Task: estimate the r²SCAN+U result for Tl2AgPuCl6 in P21/c.
Answer: magnetic moment per atom 0.50 μB/atom

Q: What does r2SCAN meta-GGA give for NbCrP in Pnma, No. 62?
A: The magnetic moment per atom is 0.62 μB/atom.